DFT results

Q: What does optB88-vdW//rev-vdW-DF2 give for Si3H8 on Co/Si-terminated CoSi(100) (remark: the same calculation in rev-vdW-DF2 missed its lab check; an adsorbate has partly split; some starts fell apart, so it may be short-lived)?
A: The adsorption energy (negative values indicate binding) is -3.15 eV and the energy of formation from SiH4(g) and H2(g) is -2.96 eV.

Task: estimate the HSE06 + transition-state theory with r²SCAN prefactors result for interstitial H in amorphous In-Ga-Zn oxide (In:Ga:Zn = 1:2:1) (171-atom sample no. 6) (remark: a learned potential made the glass; the activation energy is too high, to judge by measurements).
Answer: log₁₀(D / cm² s⁻¹) in charge state +1 at 100 °C -17.9, log₁₀(D / cm² s⁻¹) in charge state +1 at 200 °C -14.5, log₁₀(D / cm² s⁻¹) in charge state +1 at 300 °C -12.3 and log₁₀(D / cm² s⁻¹) in charge state +1 at 400 °C -10.7

Q: What does transition-state theory on optB88-vdW//r²SCAN+rVV10 give for the reaction MoCl4* + H2 → MoHCl3* + HCl on hydroxylated monoclinic ZrO2(-111), with 4.5 bridging OH per nm², carrying the product of MoCl5 → MoCl4* + Cl* (cell footprint 1.33 nm², gas pressure set to 10 Pa) (remark: not checked against measurements; an unconfirmed saddle; the precursor's own reaction is doubtful; the reference surface relaxed to a lower form; with estimated vibrations)?
A: The Ea(from adsorbed state, 250 °C) in the Arrhenius rate law is 1.40 eV, the log10 of the rate constant from the adsorbed state in s⁻¹ at 250 °C is -1.1 and the log10 of the reaction probability at 250 °C is -15.4.

Q: What does ωB97X-D3(BJ) give for gaseous BBrI2⁻ (doublet, anion of: bromodiiodoborane)?
A: The zero-point energy is 0.120 eV.

Q: What does binary-encounter-Bethe (BEB) theory on Hartree-Fock orbitals with an ωB97M-V threshold give for gaseous MoCl2(NH2) (name: amidodichloromolybdenum) (remark: not checked against measurements; Hartree-Fock's electronic state may differ from DFT's)?
A: The total electron impact ionisation cross-section at 10 eV is 0.0987 Å², the total electron impact ionisation cross-section at 12 eV is 0.343 Å², the total electron impact ionisation cross-section at 15 eV is 1.87 Å², the total electron impact ionisation cross-section at 20 eV is 5.02 Å², the total electron impact ionisation cross-section at 30 eV is 9.12 Å² and the total electron impact ionisation cross-section at 50 eV is 12.4 Å².

Q: What does r²SCAN + harmonic transition-state theory give for an extra O atom in amorphous W2N (mean over cells, no tunneling) (remark: not checked against measurements; a cell of the glass isn't fully settled; one hop may have a higher saddle; for H in metallic glasses such barriers are mostly above the measured ones; a learned potential made the glass; may be off by several orders of magnitude)?
A: The lg(D/(m²·s⁻¹)) at 25 °C is -50.1, the lg(D/(m²·s⁻¹)) at 100 °C is -41.3 and the lg(D/(m²·s⁻¹)) at 400 °C is -25.8.

Q: What does ωB97X-D3(BJ) give for gaseous SrF2⁺ (doublet, cation of: strontium difluoride)?
A: The zero-point energy is 0.070 eV.

Q: What does rev-vdW-DF2 give for the reaction Cu(dmap)2* + H* → Cu(dmap)* + Hdmap* on Cu(111) (Hdmap: 1-dimethylamino-2-propanol, dmap: 1-dimethylamino-2-propoxide) (remark: the saddle is only one stage's, and another may be higher; DFT didn't follow the whole path)?
A: The TS Cu···O distance (bond cleavage) is 1.95 angstrom, the O-H bond length in the transition state (forming bond) is 1.49 angstrom, the magnitude of the TS imaginary frequency with the slab atoms held fixed is 1057 cm^-1, the Bader charge on the adsorbate in the transition state (net) is -0.32 e and the ZPE(TS) − ZPE(reactant state) is -0.08 eV.

Q: What does r²SCAN+rVV10 give for the ligand transfer O* + SF4 → O-SF3* + F*, which hands F to a top Si atom (originally bonded to 4 O) on a-SiO2 with 1.4 free OH/nm² (surface area of 1.45 nm² per cell) (remark: not checked against measurements; one patch of a glass that a learned potential made; other bonds change too; the site is in a strained three-membered ring; the surface is metastable, as it has a lower form)?
A: The reaction energy relative to the separated reactants is -1.81 eV.

Q: What does rev-vdW-DF2 give for CH3C(C)(CH3)NH2* → CH3C(C)(CH2)NH2* + H* on Co(0001) (remark: this method missed its lab check; the barrier may be too low, as DFT didn't follow the whole path)?
A: The forward barrier Ea,fwd, referenced to the adsorbed reactant is 1.18 eV.

Q: What does HSE06 on r²SCAN+rVV10 geometries give for a free-standing (100) film of 2 cation layers cut from body-centred tetragonal (P42/mnm) ZnO (indexed on a 5.5 × 5.5 × 3.3 Å cell, bare) (remark: not checked against measurements)?
A: The surface energy σ (mean of both faces) is 0.6 J/m², the formation energy E_f with respect to bulk wurtzite (P63mc) is 388.0 meV per cation, the energy of the crystal that it was cut from relative to the bulk wurtzite (P63mc) phase is 48.9 meV per cation and the magnitude of the vacuum-level offset between the two faces is 0.00 eV.

Q: What does r²SCAN+SOC + Boltzmann transport with a constant mean free path give for ScAgSn (space group P-62m) (relaxed using the r2SCAN functional) (remark: not checked against measurements)?
A: The transverse orbital magnetoresistance Δρ/ρ at Bλ = 100 T nm (averaged over three axes) is 1.4 %, the transverse orbital magnetoresistance Δρ/ρ at Bλ = 1000 T nm (averaged over three axes) is 69 %, the longitudinal Lorentz-force magnetoresistance Δρ/ρ0 (three-axis mean, B × mean free path = 100 T nm) is 0.45 % and the longitudinal Lorentz-force magnetoresistance Δρ/ρ0 (three-axis mean, B × mean free path = 1000 T nm) is 12 %.